Formula; System; Functional; Remark; Ionization potential [eV]
SnSSe; isolated sheet; PBE0@PBE; doubtful; 7.2